compound; space group; functional; result
C16H12F6N2O2Pd; P-1; r2SCAN+rVV10; "mean atoms-in-molecules (AIM) basin volume for N 11.9 Å³; mean atoms-in-molecules (AIM) basin volume for H 6.4 Å³; mean atoms-in-molecules (AIM) basin volume for Pd 18.1 Å³; mean atoms-in-molecules (AIM) basin volume for C 8.8 Å³; mean atoms-in-molecules (AIM) basin volume for O 14.3 Å³; mean atoms-in-molecules (AIM) basin volume for F 15.2 Å³"
Rb3Pu3SnTe8; R-3m; r2SCAN+rVV10; electronic density of states at the Fermi level N(EF) 0.63 per eV per atom
rhombohedral CoZrF6; R-3; r2SCAN+U; paramagnetic Curie temperature θp -4.5 K
Rh2PdSn4; C2/m; r2SCAN; elastic constant C46 5.4 GPa